DFT results

Cd₂TeSe [I-42d]
functional: r2SCAN + SOC
remark: The undoped crystal's own electrons and holes change the coefficient by 10 μV/K or more up to 10¹⁸ per cm³ at 900 K, and the second set's often at heavier doping and lower temperature too. Those values hang on the gap, and on giving electrons and holes the same relaxation time. r2SCAN usually makes a gap too narrow. HSE06 gives these bands a gap of 1.27 eV
intrinsic Seebeck coefficient at 600 K: -574 μV/K
intrinsic Seebeck coefficient at 900 K: -381 μV/K